{"compound": "elementary step Mo(N(CH3)2)4* → Mo(CH3NCH2)(N(CH3)2)3* + H* on the Si-covered Mo(110) surface (14.3 Si atoms nm⁻²)", "system": "1.75 nm² cell", "method": "rev-vdW-DF2", "remark": "this method missed its lab check on clean surfaces' barriers; an adsorbed state may be short-lived; the surface itself rearranges", "reverse activation energy relative to the separately adsorbed products [eV]": 2.26}
{"compound": "SiH(ads) → H(ads) + Si(ads) on Ru(0001) at 11.8 nm⁻² F precoverage", "system": "1.02 nm² cell", "method": "optB88-vdW//rev-vdW-DF2", "remark": "the same calculation in rev-vdW-DF2 missed its lab check on clean surfaces' barriers; only an estimate, as no saddle converged", "reverse activation energy relative to the separately adsorbed products [eV]": 0.35, "ETS(covered) − ETS(clean), both relative to the gas phase [eV]": 1.81}
{"compound": "Si2H6(ads) → SiH3SiH2(ads) + H(ads) on Rh(111) at a Cl precoverage of 6.0 nm⁻²", "system": "1.01 nm² cell", "method": "optB88-vdW//rev-vdW-DF2", "remark": "the same calculation in rev-vdW-DF2 missed its lab check on clean surfaces' barriers; a bond is so stretched that an adsorbate may be little more than its pieces; an adsorbed state may be short-lived; the saddle has no imaginary mode on a rigid slab; the saddle is mainly another motion than the bond's breaking", "reverse activation energy relative to the separately adsorbed products [eV]": 2.57}
{"compound": "the reaction IrF* → Ir* + F* on Ir(211) precovered with 16.4 B per nm²", "system": "1.09 nm² cell", "method": "rev-vdW-DF2", "remark": "this method missed its lab check on clean surfaces' barriers; the surface itself rearranges; an adsorbed state may be short-lived; the saddle has no imaginary mode on a rigid slab", "reverse activation energy relative to the separately adsorbed products [eV]": 1.69}
{"compound": "the reaction Co(CO)* → Co* + CO* on Co/Si-terminated CoSi(100) precovered with 13.7 Si per nm²", "system": "1.17 nm² cell", "method": "optB88-vdW//rev-vdW-DF2", "remark": "the same calculation in rev-vdW-DF2 missed its lab check on clean surfaces' barriers; an adsorbed state may be short-lived; the barrier may be too high, as the path starts above the reactants' lowest state; the saddle has no imaginary mode on a rigid slab", "reverse activation energy relative to the separately adsorbed products [eV]": 0.39}
{"compound": "dissociation step O2(ad) → 2 O(ad) on tetragonal MoSi2(112) with Si termination and 7.3 × 10¹⁴ preadsorbed O atoms per cm²", "system": "1.24 nm² cell", "method": "optB88-vdW//rev-vdW-DF2", "remark": "the same calculation in rev-vdW-DF2 missed its lab check on clean surfaces' barriers; the surface itself rearranges; the layer rearranges into a lower form than its reference; the layer has a lower arrangement that the search missed; counts from the reactant's rearranged layer; the top may be too high, as its layer is in a higher form than the reactant's; may include a further rebuilding of the surface", "reverse activation energy relative to the separately adsorbed products [eV]": 6.17}
{"compound": "reaction Si3H8* + Cl* → SiH3SiH2SiH2* + HCl* on Si-terminated C54-TiSi2(111) precovered with 10.3 Cl per nm²", "system": "1.36 nm² cell", "method": "optB88-vdW//rev-vdW-DF2", "remark": "the same calculation in rev-vdW-DF2 missed its lab check on clean surfaces' barriers; the surface itself rearranges; the layer rearranges into a lower form than its reference; an adsorbed state may be short-lived; the layer has a lower arrangement that the search missed; the barrier may be too high, as the path starts above the reactants' lowest state; may include a further rebuilding of the surface", "reverse activation energy relative to the separately adsorbed products [eV]": 1.97}